Simulation summary

Calculations on LaZnPO (R-3m) (uniaxial strain ∥ [11-20]: -3%) with HSE06 yield a softest optical mode frequency at q = 0 (negative if unstable) of 78.12 cm-1.

With PBEsol, we obtain for Sn₂SiGeO₈ (I-4m2) a softest optical mode frequency at q = 0 (negative if unstable) of 106.6 cm-1, a mean electronic dielectric constant ε∞ of 4.289 and an isotropically averaged refractive index n(λ → ∞) of 2.071.

With SevenNet-0 (machine-learned potential), we obtain for Lu2RuAgC (P4/mmm) a softest optical mode frequency at q = 0 (negative if unstable) of -79.16 cm-1.

Calculations on HfN₂O₆F₂ (P-3m1) with HSE06+D3 yield a softest optical mode frequency at q = 0 (negative if unstable) of -118.5 cm-1.

Calculations on Mg₆SiO₈ (Fm-3m) with PBEsol yield a softest optical mode frequency at q = 0 (negative if unstable) of 213.6 cm-1, a mean electronic dielectric constant ε∞ of 3.083, an orientation-averaged phonon thermal conductivity at room temperature of 15.53 W m-1 K-1, a mean phonon thermal conductivity κph at room temperature, excluding phonon-isotope scattering of 16.02 W m-1 K-1, an isotropically averaged refractive index n(λ → ∞) of 1.756 and a linear birefringence (e-ray index minus o-ray index) of 0.000.

With r²SCAN, we obtain for paramontroseite vanadium(IV) oxide (shear strain of +1.8% between the [001] and [100] directions) a softest optical mode frequency at q = 0 (negative if unstable) of 18.07 cm-1.

With BEEF-vdW, we obtain for VAu (P4/nmm) (under 16 GPa) (remark: doubtful: the cells may be in different spin or electronic states, so their differences needn't come from the stated change) a softest optical mode frequency at q = 0 (negative if unstable) of 99.53 cm-1.

With SOGGA, we obtain for MoSi2-type Au₂Al (I4/mmm) a softest optical mode frequency at q = 0 (negative if unstable) of 97.49 cm-1.

With HSE06, we obtain for aluminum orthoarsenate (P3₁21) (ε_biax = +1.5% in the (0001) plane) a softest optical mode frequency at q = 0 (negative if unstable) of 44.77 cm-1.

Calculations on Pt₃Ni₂Au (P4/mmm) (under 7.5 GPa) with SevenNet-0 (machine-learned potential) yield a softest optical mode frequency at q = 0 (negative if unstable) of 42.01 cm-1.

With MACE-MPA-0 (machine-learned potential), we obtain for hcp elemental ruthenium (uniaxial strain ∥ [0001]: -1.5%) a softest optical mode frequency at q = 0 (negative if unstable) of 188.0 cm-1.

Calculations on Pd3In (Pm-3m) (-1.5% biaxial strain in the (111) plane) with MACE-MPA-0 (machine-learned potential) yield a softest optical mode frequency at q = 0 (negative if unstable) of 103.5 cm-1.

Calculations on Au₂HfCl₂Br₄ (C2/m) (lattice parameters set to Tl₂HfCl₂Br₄ values) with r²SCAN yield a softest optical mode frequency at q = 0 (negative if unstable) of -75.49 cm-1, a mean electronic dielectric constant ε∞ of 4.474 and an isotropically averaged refractive index n(λ → ∞) of 2.115.

With Stillinger-Weber (force field), we obtain for Cd₃Hg₃Se₅Te (P3m1) ((10-10)-plane biaxial strain: -1.5%, cell clamped out of plane) a softest optical mode frequency at q = 0 (negative if unstable) of 24.95 cm-1.

With r²SCAN, we obtain for CuPd₂In (Fm-3m) (lattice parameters set to HfPd₂In values) a softest optical mode frequency at q = 0 (negative if unstable) of 68.89 cm-1.

Calculations on NaCl-type strontium monoxide (shear strain of +2.4% between the [001] and [110] directions) with PBEsol yield a softest optical mode frequency at q = 0 (negative if unstable) of 204.7 cm-1.

Calculations on NaCu₄P₃ (R-3m) with HSE06 yield a softest optical mode frequency at q = 0 (negative if unstable) of 59.40 cm-1.

Calculations on Ta₂NbN₃ (P-62c) with r²SCAN yield a softest optical mode frequency at q = 0 (negative if unstable) of 152.6 cm-1.

Calculations on Al₈NP₇ (P-4m2) (under 3 GPa) with r²SCAN yield a softest optical mode frequency at q = 0 (negative if unstable) of 130.3 cm-1, an orientation-averaged phonon thermal conductivity at room temperature of 56.60 W m-1 K-1, a phonon thermal conductivity perpendicular to the c-axis at room temperature of 57.05 W m-1 K-1, a κL along the c axis at room temperature of 55.70 W m-1 K-1 and a mean phonon thermal conductivity κph at room temperature, excluding phonon-isotope scattering of 56.60 W m-1 K-1.

Calculations on CaAuP (P6₃/mmc) with PBEsol yield a softest optical mode frequency at q = 0 (negative if unstable) of 59.39 cm-1.

Calculations on Sr₂Zn₃O₅ (Immm) with r²SCAN yield a softest optical mode frequency at q = 0 (negative if unstable) of -27.45 cm-1.

Calculations on CaRuO₄ (I4₁/a) (ε_biax = +0.5% in the (001) plane) with HSE06 yield a softest optical mode frequency at q = 0 (negative if unstable) of 93.53 cm-1.

Calculations on GaB₄As₄Sb (Imm2) (lattice parameters set to GaB₄P₄Sb values) with r²SCAN yield a softest optical mode frequency at q = 0 (negative if unstable) of 74.43 cm-1.

With CHGNet 0.3.0 (machine-learned potential), we obtain for VPbO₂ (R-3m) (uniaxial strain ∥ [1-100]: +2%) a softest optical mode frequency at q = 0 (negative if unstable) of -41.30 cm-1.

Calculations on KCuO (I4/mmm) (ε_biax = -3% in the (001) plane) with HSE06 yield a softest optical mode frequency at q = 0 (negative if unstable) of 56.27 cm-1.

With PET-MAD-S 1.6 (machine-learned potential), we obtain for Zr3C2 (P-3m1) (+0.75% biaxial strain in the (11-20) plane) a softest optical mode frequency at q = 0 (negative if unstable) of 116.5 cm-1.

With PET-OMat-S (machine-learned potential), we obtain for Al₃P₂As (I-4m2) (ε_biax = +0.5% in the (001) plane) a softest optical mode frequency at q = 0 (negative if unstable) of 103.9 cm-1, an orientation-averaged phonon thermal conductivity at room temperature of 44.59 W m-1 K-1, a phonon thermal conductivity perpendicular to the c-axis at room temperature of 50.92 W m-1 K-1 and a mean phonon thermal conductivity κph at room temperature, excluding phonon-isotope scattering of 44.59 W m-1 K-1.

Calculations on 3R-molybdenum(IV) selenide (uniaxial strain ∥ [11-20]: -1%) with GFN1-xTB (tight binding) (remark: doubtful: it relaxed to a cell whose proportions differ from the given one's by over 8%) yield a softest optical mode frequency at q = 0 (negative if unstable) of 131.0 cm-1.

With PBEsol, we obtain for AlScIn₂N₄ (P2/m) a softest optical mode frequency at q = 0 (negative if unstable) of 124.3 cm-1, a mean electronic dielectric constant ε∞ of 8.656, an orientation-averaged phonon thermal conductivity at room temperature of 5.651 W m-1 K-1, a mean phonon thermal conductivity κph at room temperature, excluding phonon-isotope scattering of 5.653 W m-1 K-1 and an isotropically averaged refractive index n(λ → ∞) of 2.942.

Calculations on infinite-layer CaFeO₂ (P4/mmm) with r²SCAN yield a softest optical mode frequency at q = 0 (negative if unstable) of 196.7 cm-1.

With r²SCAN, we obtain for Ba₂MnTeO₆ (Fm-3m) (remark: not the ground state) a softest optical mode frequency at q = 0 (negative if unstable) of 115.9 cm-1.

With SOGGA, we obtain for RaCaSe2 (R-3m) a softest optical mode frequency at q = 0 (negative if unstable) of 81.65 cm-1.